DFT results

the rhombohedral Bi2Te2Se (0001)/tetragonal BaMoO4 (101) interface was studied in r²SCAN+rVV10, where its work of separation equals 0.276 J/m², its minimum interfacial distance equals 3.18 Å and its interface dipole barrier equals 0.511 eV. P42/mnm MoO2(101) on F-43m GaP(110) was studied in r²SCAN+rVV10 (remark: this method failed a lab check: work of separation), where its work of separation equals 0.981 J/m². Within r²SCAN+rVV10 with HSE06 band edges, Pm-3m Ti3AlN(110) on R-3m RbYS2(10-14) (remark: this method failed a lab check: a barrier's change between two metals on one substrate) is found to have a Schottky barrier height for electrons of 0.677 eV and a Schottky barrier height for holes of 2.54 eV. the rutile IrO2 (100)/tetragonal CdZnTe2 (100) [zincblende (110)] interface, lattice match 2 was studied in r²SCAN+rVV10, where its minimum interfacial distance equals 1.94 Å and its interface dipole barrier equals 1.04 eV. Within r²SCAN+rVV10, the C49 ZrSi2 (021)/orthorhombic ScGe (010) interface is found to have a work of separation of 1.93 J/m², a minimum interfacial distance of 2.45 Å and a work function of ZrSi2 minus that of ScGe of 2.00 eV. Within r²SCAN+rVV10 with HSE06 band edges, a film of cubic ScAl3 (100) on hexagonal GaS (0001) (remark: this method failed a lab check: a barrier's change between two metals on one substrate) is found to have a Schottky barrier height for electrons of 0.320 eV and a Schottky barrier height for holes of 1.96 eV. Within HSE06 with spin-orbit coupling where it matters, over all directions, Be2Ge2SbP3 (space group C2) is found to have an electron band mass of 0.40 m_0. Within HSE06 with r²SCAN's spin-orbit shift, monolayer HfNI stacked on monolayer MoSeTe is found to have a calculated energy gap of MoSeTe of 1.59 eV and a calculated energy gap of HfNI of 1.37 eV.